[r2SCAN] F on O's site in amorphous InGaZnO4 (cooled at 270 K/ps), at an O site originally bonded to Ga at 1.88 Å, In at 2.18 Å, Ga at 2.22 Å, In at 2.30 Å (remark: a learned potential made the glass; not checked against measurements; one site in one model; may include the glass's own relaxation; in a larger cell the conduction band may take its electrons; includes a lasting rearrangement of the glass): trap depth E_c − E_t (+/-) = -0.48 eV
[HSE06 (relaxed in HSE06)] V_O in a-In-Ga-Zn-O (In:Ga:Zn = 1:3:2), averaged over samples (remark: a learned potential made the glass; not checked against measurements; the RPA puts such levels lower in energy): E_C − ε(+2/0) with each charge state at its lowest-energy site = 0.15 eV
[DD-PBE0] amorphous indium zinc oxide (2:1 In:Zn) with one O replaced by N, site: O, original first shell: 3 In at 2.09/2.22/2.25 Å + 1 Zn at 2.47 Å (remark: a learned potential made the glass; not checked against measurements, and a related check on crystals missed; one site in one model; includes a lasting rearrangement of the glass): trap depth E_c − E_t (+/-) = 0.23 eV, trap level E_t − E_v (+/-) = 2.29 eV
[DD-PBE0] N_O defect in amorphous Ga2O3, O site, first coordination shell in the undefected structure: 3 Ga at 1.86, 1.90, 1.92 Å (remark: a learned potential made the glass; not checked against measurements, and a related check on crystals missed; a single hole may be bound too weakly; one site in one model): trap depth E_c − E_t (+/0) = 1.89 eV, trap depth E_c − E_t (0/-) = 2.05 eV, trap level E_t − E_v (+/0) = 2.68 eV, trap level E_t − E_v (0/-) = 2.52 eV